First-principles data

tristrontium dibismuthide in R-3c by DFT-HSE06 => computed min. direct gap 1.010 eV
Al2SeSCl2 in Pm, under uniaxial strain of +2.4% in the [010] direction, other dimensions fixed by MN12-SX => computed min. direct gap 4.760 eV, harmonic mean of the directional hole effective masses 2.103 m_e, optical transition energy (median) 8.869 eV
lead(IV) sulfide in P2_1/c by SOGGA => computed min. direct gap 1.060 eV
Pb2La2ZnW2O12 in R-3 by OFR2 => computed min. direct gap 2.784 eV
CsLuCl2Br2 in R3m by DFT-PBEsol => computed min. direct gap 4.384 eV
MgCdC2N4 in R-3m, using the MgZnC2N4 cell parameters by GW (G0W0@r2SCAN) => computed min. direct gap 5.377 eV
WMoSSe2Te in P3m1, (0001) biaxial strain, ε = -2% by DFT (LDA) (remark: doubtful: the gap is so narrow that the bands may be crossed or inverted) => computed min. direct gap 0.402 eV
AlIn2Se3 (aluminum indium selenide) in P1 by HSE06+D3 => computed min. direct gap 1.825 eV